PBEsol gives SrZrNi4P4 (C2/m) (at 3 GPa) an a-axis lattice constant of 10.03 Å, a unit cell dimension b of 3.786 Å, a lattice constant c of 7.625 Å, a crystallographic density D_x of 6.658 g/cm³, an average nearest-neighbor distance of 2.335 Å and a shortest Ni nearest-neighbour distance of 2.181 Å.

PBE gives LiCoF4 (P2_1/c) (+1% uniaxial strain along [100]) (remark: not the ground state) a net magnetic moment μ of 0.67 μB per atom.

PET-MAD-S 1.6 (machine-learned potential) predicts that Na2Hf3Cl8 (R3m) has a compression modulus of 36 GPa.

r2SCAN predicts that Co2RuSi6 (Immm) (remark: doubtful: it includes the strain energy of another functional's geometry) has an enthalpy of formation of -0.35 eV/atom.